[PET-OMat-S (machine-learned potential)] TiCo2Al in P4/mmm: V/N = 12.5 Å³/atom